First-principles data

PBE+D3(BJ) predicts that a nanosheet of BiSbSeTe2 (C2/m, monoclinic) (thickness of 2 layers) has a cleavage energy E_cl of 0.45 J/m2.